Computed values

PdV3 in Cmmm, #65; SCAN+rVV10 (remark: doubtful: it includes the strain energy of another functional's geometry); energy of formation: -0.14 eV per atom
CaP2Pd2 in P4/mmm, #123; PET-OMat-S (machine-learned potential); energy of formation: -0.84 eV per atom
Ag5Ba2BiSSe5 in Cm, #8; optB86b-vdW (remark: doubtful: it includes the strain energy of another functional's geometry); energy of formation: -0.74 eV per atom
H2ScBr5 in P1; HSE06+D3(BJ); energy of formation: -1.22 eV per atom
Ge3Pd8Si in I4mm, #107; r2SCAN+SOC; energy of formation: -0.51 eV per atom
AlAuHf in F-43m, #216; r²SCAN; energy of formation: -0.62 eV per atom
AuZn2Zr3 in P4/mmm, #123; OFR2 (remark: doubtful: it includes the strain energy of another functional's geometry); energy of formation: -0.35 eV per atom
Cl6CsInK2 in R3, #146; SG4 (remark: doubtful: it includes the strain energy of another functional's geometry); energy of formation: -1.61 eV per atom
TaNb3Co4Si4 in P-43m; HSE; energy of formation: -0.55 eV per atom
Al2As3In4NSb2 in Pm, #6; GGA-PBEsol; energy of formation: -0.06 eV per atom
AgAlSTe in Cc; r2SCAN+D3(BJ)+SOC; energy of formation: -0.64 eV per atom
Ba4Se3Te in R-3m, #166; N12 (remark: doubtful: it includes the strain energy of another functional's geometry); energy of formation: -1.83 eV per atom
Ta3Mo3Al2C4 in P-3m1; HSE; energy of formation: -0.37 eV per atom
AlCuSc2 in P4/mmm, #123; PET-OMat-S (machine-learned potential); energy of formation: -0.37 eV per atom
AlB2GaSb4 in Amm2, #38; GGA-PBEsol; energy of formation: 0.29 eV per atom
As2Ga4InSb3 in R3m, #160; r²SCAN; energy of formation: -0.25 eV per atom